Task: estimate the optB88-vdW//rev-vdW-DF2 result for Ir(CH$_{2}$CHCH$_{2}$)(CO)$_{3}$(ads) → Ir(CH$_{2}$CCH$_{2}$)(CO)$_{3}$(ads) + H(ads) on Ir(111) at a CH$_{2}$CHCH$_{2}$ precoverage of 3.1 nm⁻² (1.61 nm² surface supercell) (remark: the same calculation in rev-vdW-DF2 missed its lab check on clean surfaces' barriers; the barrier may be far too high, as the path may not begin at the reactant's lowest pose).
Answer: transition-state energy relative to the gas-phase reactant -2.33 eV and transition-state energy relative to that on the clean surface, both referenced to the gas phase 0.95 eV